Simulation summary

Ga2In3P2As3 [Imm2] by PET-OMat-S (machine-learned potential) => Debye temperature from elastic wave velocities 284.3 K
Sn2Pb3MgSe6 [P3m1] by PBEsol => atomic volume 26 Å³/atom
Ru4Zr3Ge4 [Immm] by EV93 => calculated energy band gap 0.0 eV
CsHgAs3O6 [R3] by r2SCAN (remark: doubtful: two programs disagree under PBEsol) => effective mass of electrons 1.02 m₀